At the r²SCAN level, orthorhombic HfIn3Ir2Ti2 in Amm2, orthorhombic shows an interband part of Im ε(ω) at a photon energy of 0.5 eV of 40, an interband part of Im ε(ω) at a photon energy of 0.75 eV of 61, an interband part of Im ε(ω) at a photon energy of 1 eV of 53, an interband part of Im ε(ω) at a photon energy of 1.25 eV of 43, an interband part of Im ε(ω) at a photon energy of 1.5 eV of 43 and an interband part of Im ε(ω) at a photon energy of 2 eV of 26.
According to r²SCAN, tetragonal La2O2P2RhRu in P-4m2, tetragonal has an interband part of Im ε(ω) at a photon energy of 0.5 eV of 0.01, an interband part of Im ε(ω) at a photon energy of 0.75 eV of 0.61, an interband part of Im ε(ω) at a photon energy of 1 eV of 4.8, an interband part of Im ε(ω) at a photon energy of 1.25 eV of 6.5, an interband part of Im ε(ω) at a photon energy of 1.5 eV of 5.7 and an interband part of Im ε(ω) at a photon energy of 2 eV of 12.
According to r²SCAN, Mn3Ge in Pm-3n has an interband part of Im ε(ω) at a photon energy of 0.5 eV of 76, an interband part of Im ε(ω) at a photon energy of 0.75 eV of 60, an interband part of Im ε(ω) at a photon energy of 1 eV of 41, an interband part of Im ε(ω) at a photon energy of 1.25 eV of 30, an interband part of Im ε(ω) at a photon energy of 1.5 eV of 20 and an interband part of Im ε(ω) at a photon energy of 2 eV of 16.
According to r²SCAN, Sc5MgIr6 in Immm has an interband part of Im ε(ω) at a photon energy of 0.5 eV of 50, an interband part of Im ε(ω) at a photon energy of 0.75 eV of 59, an interband part of Im ε(ω) at a photon energy of 1 eV of 55, an interband part of Im ε(ω) at a photon energy of 1.25 eV of 39, an interband part of Im ε(ω) at a photon energy of 1.5 eV of 25 and an interband part of Im ε(ω) at a photon energy of 2 eV of 13.